Calculated properties

With HSE03, we obtain for SrPd2In5 (Immm) a calculated band gap of 0.00 eV.
Calculations on monoclinic ordered CdSiP0.5Sb0.5As (C2, No. 5) (+1% axial strain in the [010] direction) with PET-MAD-S 1.6 (machine-learned potential) yield a volume of 24.7 Å³ per atom.
Calculations on tetragonal Ba2OP2Sr2 (I4/mmm, No. 139) ((001) in-plane biaxial strain of +1%) with r2SCAN meta-GGA (remark: without LO-TO splitting) yield a highest zone-center phonon of 322 cm⁻¹.
With r2SCAN meta-GGA, we obtain for tetragonal ordered Ga0.2Al0.8P0.4As0.6 (I-4m2, No. 119) (+0.75% axial strain in the [110] direction) a lattice constant a of 3.965 Å, a lattice constant c of 27.90 Å, a density of 3.517 g/cm³, a mean distance to the nearest neighbour of 2.418 Å, a shortest distance from Ga to its first shell of neighbours of 2.393 Å and a longest distance from Ga to its first shell of neighbours of 2.393 Å.
With PET-OMat-S (machine-learned potential), we obtain for orthorhombic Al2GaN4Y (Pmm2, No. 25) a formation energy of -1.11 eV per atom.
Calculations on ZrV3B4 (Pmm2) with HSE06 hybrid DFT yield a calculated band gap of 0.00 eV.
With PET-OMat-S (machine-learned potential), we obtain for Na2MnSnCl6 (R3) a bulk modulus of 27 GPa.
Calculations on cubic Ga3Mg (Pm-3m, No. 221) with MN12-SX yield a calculated band gap of 0.00 eV.
With PET-OMAD-S (machine-learned potential), we obtain for rhombohedral lanthanum oxide (R-3c, No. 167) a lowest optical phonon at the zone centre (negative if imaginary) of 99.29 cm⁻¹.
Calculations on monoclinic ClCs5F4 (C2/m, No. 12) with r2SCAN+D4 yield a formation energy of -2.74 eV per atom.
Calculations on tetragonal Ge2Rh2Sc (I4/mmm, No. 139) with DFT (PBEsol) yield a volume of 16.3 Å³ per atom.
Calculations on cubic Br3PSr3 (Pm-3m, No. 221) with GLLB-SC yield a hole mass (harmonic mean over directions) of 0.573 m_e.
With r2SCAN meta-GGA, we obtain for trigonal ordered GaAs0.75Sb0.25 (P3m1, No. 156) a lowest optical phonon at the zone centre (negative if imaginary) of 42.87 cm⁻¹, a mean lattice thermal conductivity at 300 K of 23.80 W/(m K), a lattice thermal conductivity across the c axis at 300 K of 26.47 W/(m K), a lattice thermal conductivity along the c axis at 300 K of 18.48 W/(m K) and a mean lattice thermal conductivity at 300 K with a single isotope of each element of 24.35 W/(m K).
Calculations on orthorhombic CHf3Pb (Cmcm, No. 63) with HSE06 hybrid DFT yield a volume of 18.8 Å³ per atom.
With HSE06 hybrid DFT, we obtain for hexagonal CuNi2Ru (P-6m2, No. 187) a density of states within about 0.2 eV of the Fermi level of 0.619 states/eV per atom and a mean Fermi velocity of 5.080 10⁵ m/s.
With DFT (PBEsol), we obtain for hexagonal CuGeHf (P6_3/mmc, No. 194) a density of states within about 0.2 eV of the Fermi level of 0.356 states/eV per atom, a Drude plasma energy (mean over directions) of 4.168 eV, a Drude plasma energy (in the basal plane) of 3.463 eV, a Drude plasma energy (along c) of 5.303 eV, a resistivity times mean free path, ρλ (mean over directions) of 15.93 10⁻¹⁶ Ω m² and a resistivity times mean free path, ρλ (in the basal plane) of 21.76 10⁻¹⁶ Ω m².
Calculations on trigonal Ag3Al2La2Ni (P3m1, No. 156) (with the lattice vectors of La2Pd3NiAl2) with r2SCAN meta-GGA yield a density of states within about 0.2 eV of the Fermi level of 0.753 states/eV per atom.
Calculations on RbNaO (F-43m) with DFT (PBEsol) yield a calculated band gap of 1.34 eV.
Calculations on orthorhombic BrI2K2Na (Immm, No. 71) with rSCAN (remark: doubtful: it includes the strain energy of another functional's geometry) yield a formation energy of -1.80 eV per atom.
Calculations on HfZr2Ru3 (P4/mmm) (-4.5% uniaxial strain along [001]) with r2SCAN meta-GGA (remark: without LO-TO splitting) yield a highest zone-center phonon of 285 cm⁻¹.
With PET-MAD-S 1.6 (machine-learned potential), we obtain for orthorhombic N6Ta5Ti (Imm2, No. 44) a shear modulus (Hill average) of 174.7 GPa, a Young's modulus (Hill average) of 432.7 GPa, a Poisson's ratio (Hill average) of 0.238, a longitudinal speed of sound in a polycrystal of 6.330 km/s, a transverse speed of sound in a polycrystal of 3.711 km/s and an elastic Debye temperature of 545.8 K.
Calculations on trigonal Cu2Ga3 (P-3m1, No. 164) (+1.5% axial strain in the [0001] direction) with HSE06 hybrid DFT yield a density of states within about 0.2 eV of the Fermi level of 0.323 states/eV per atom, an energy relative to the unstrained cell of 1.250 meV/atom and a uniaxial stress, positive in tension of 1.915 GPa.
With HSE06 hybrid DFT, we obtain for LaYTa2O8 (C2) a mean distance from the Y site to its 8 nearest neighbours of 2.396 Å.
With r2SCAN meta-GGA, we obtain for orthorhombic RuW2 (Cmmm, No. 65) a density of states within about 0.2 eV of the Fermi level of 0.766 states/eV per atom.